First-principles data

We ran rev-vdW-DF2//r²SCAN+rVV10 on H2 adsorbed on a full inhibitor layer of (diethylamino)trimethylsilane (bound by SiMe3(NEt2) + H* → SiC3H9* + C4H11N; 0.7 per nm²) on methylated amorphous SiO2 (a model of SiOCH), with 2.8 Si-CH3 and 1.4 OH per nm² (1.45 nm² cell) (remark: r2SCAN+rVV10 missed its lab check on layers' densities and losses; one patch of a glass that a learned potential made; the slab may have a lower form) and found that its energy of molecular adsorption, with negative values meaning bound is -0.08 eV.